## hydrogen ingress at the (10-11) face of ruthenium, at 10.6 H nm⁻² (7 in the cell), for the most weakly bound adatom with the others left on the surface: lowest-energy surface site → lowest-energy site down to 2.15 Å, tunneling ignored
rev-vdW-DF2 + harmonic transition-state theory results
remark: not checked against measurements; the saddle leads to a state with another adatom moved
log10 of the rate constant in s⁻¹ (200 °C): -1.4
log10 of the rate constant in s⁻¹ (300 °C): 1.1
log10 of the rate constant in s⁻¹ (400 °C): 2.9

## fluorinated anatase TiO2(101) at 10.3 F/nm², reaction Ti* + F* + SiI4(g) → TiI* + SiFI3(g) at a top Ti atom (originally bonded to 4 O and 2 F), periodic surface cell, 1.16 nm² in area
ωB97M-V//r2SCAN+rVV10 results
remark: not checked against measurements
reaction energy of the ligand's uptake: -0.26 eV